DFT results

compound  space group  theory  result
hexagonal barium dibromide  -  r²SCAN+rVV10  electron eff. mass (ab plane) 0.61 m_e; me* along c 0.50 m_e
Rb2PoBr6  I4/m  r²SCAN+rVV10  electron eff. mass (ab plane) 0.59 m_e; me* along c 0.52 m_e
NbIBrCl2  Immm  r²SCAN+rVV10  me* along c 2.0 m_e; electron effective mass along the a axis 3.5 m_e; effective electron mass in the b direction 3.8 m_e
Cd2RbCs2Br7  I4/mmm  r²SCAN+rVV10  electron eff. mass (ab plane) 0.29 m_e; me* along c 1.6 m_e